First-principles data

- silicon (Si) in Fd-3m, no. 227, Ge substituting for Si at the 90° Shockley partial, Burgers vector 1/6⟨112⟩, line along ⟨110⟩, glide plane (111), core structure: glide set, with the double-period reconstruction, one defect per 15.4 Å of line: DFT (r2SCAN) d_NN(Ge), bulk, q = 0 2.39 Å, Löwdin charge of Ge in the bulk, charge state 0 -0.08 e, relaxation volume in the bulk, charge state 0 2.2 Å3